When OsTe2Cl12 (P-1, triclinic) is calculated with r2SCAN+rVV10, the average spin moment ms per Os site including the moments it induces is 2 μB.

We ran r²SCAN on ScTiRh6 (P4/mmm) and found that its average net Bader charge per Sc atom is 1.61 e, its average net Bader charge per Ti atom is 1.57 e and its average net Bader charge per Rh atom is -0.53 e.

When Ni5Pt7 (C2/m, monoclinic) is calculated with r²SCAN, the Ni 3d orbital occupancy per atom is 8.7, the occupied Ni 3d band center relative to the Fermi level is -2.15 eV, the Pt 5d orbital occupancy per atom is 9.0 and the occupied Pt 5d band center relative to the Fermi level is -3.61 eV.

We ran r2SCAN+rVV10 on Rb6CaBr8 (R-3, rhombohedral) and found that its magnitude of the Ca quadrupole coupling constant is 0.088 MHz and its highest nuclear quadrupole resonance frequency of calcium is 0.019 MHz.

When Zr3SiC (Cmcm, orthorhombic) is calculated with r²SCAN, the mean atoms-in-molecules (AIM) basin volume for Zr is 15.3 Å3, the mean atoms-in-molecules (AIM) basin volume for Si is 25.3 Å3 and the mean atoms-in-molecules (AIM) basin volume for C is 14.9 Å3.

When Sc5NiRu4 (P4/mmm, tetragonal) is calculated with r²SCAN, the D(EF) is 0.51 per eV per atom.

We ran r2SCAN+U+rVV10 on TlMnAcBr6 (P-31c) and found that its E_above_hull is 105 meV per atom, its density ρ is 4.92 g cm⁻³ and its spin-orbit-corrected formation energy per atom is -1.579 eV per atom.

When Ca3Pd3In (Cmcm, orthorhombic) is calculated with r²SCAN, the Re(ε) at 633 nm is -7.0 and the imaginary part of the dielectric function at 633 nm is 7.2.